Calculated properties

Compound, Symmetry, Functional, Remark, Result
Pt2B, P63/mmc, rev-vdW-DF2, -, V/N 13 Å^3/atom
surface reaction SiF_ads + H_ads → HF_ads + Si_ads on W(110), -, RPBE//rev-vdW-DF2, "a lower path, on which other bonds change too, may exist", Ea relative to separately adsorbed reactants 2.63 eV